Simulation summary

Compound	Symmetry	Functional	Remark	Result
Cs2Mn3Se4	Ibam, #72	DFT-r2SCAN	not the ground state	largest local magnetic moment (spin contribution) 4.507 μB
MgPt5Pd2	C2/m, #12	AM05	-	mean density of states in a window of roughly ±0.4 eV centred on EF 1.002 states/eV per atom
Ba2Au6Tl5In	Pm	SevenNet-l3i5 (machine-learned potential)	-	transverse wave speed cT in a polycrystalline solid 0.775 km/s; Debye characteristic temperature from elastic data 86.38 K
KBa2BiO5	Immm, #71	DFT-r2SCAN	-	E_form -2.05 eV/atom